Simulation summary

Ni3InC (Cmcm)
functional: r2SCAN meta-GGA
net spin moment: 0.00 μB/atom